Simulation summary

Q: What does r2SCAN+D3(BJ)-ATM+SOC give for a neutral Ta vacancy (V_Ta) (site 2 of 2) in tetragonal ZrTa3C4 [#139] (32 atoms/cell)?
A: The electronic DOS in a window of about ±0.4 eV centered on the Fermi energy is 0.230 states/eV per atom.